DFT results

Compound & Symmetry & Case & Theory & Longest Os bond length in the first coordination shell [angstrom] & Volume strain ε_V [%] \\
\hline
OsHBr6 & C2/m & at 4 GPa & r²SCAN+D3(BJ) & 2.489 & -15.54 \\